First-principles data

DFT (r2SCAN) run on CdTe (F-43m), in biaxial tension in (111), equal strains in the plane, free along its normal (remark: past the first instability in r2SCAN) finished: mean in-plane true stress σ∥ (biaxial ε = 16%) = 6.51 GPa, mean in-plane true stress σ∥ (biaxial ε = 18%) = 6.66 GPa, mean in-plane true stress σ∥ (biaxial ε = 20%) = 6.71 GPa, mean in-plane true stress σ∥ (biaxial ε = 22%) = 6.68 GPa, mean in-plane true stress σ∥ (biaxial ε = 24%) = 6.58 GPa, mean in-plane true stress σ∥ (biaxial ε = 26%) = 6.44 GPa
RPBE run on TaAl3 (I4/mmm), D022 structure, in biaxial tension in (001), equal strains in the plane, free along its normal finished: mean in-plane true stress σ∥ (biaxial ε = 12%) = 19.5 GPa, mean in-plane true stress σ∥ (biaxial ε = 14%) = 20.0 GPa, mean in-plane true stress σ∥ (biaxial ε = 15%) = 19.6 GPa, mean in-plane true stress σ∥ (biaxial ε = 16%) = 18.6 GPa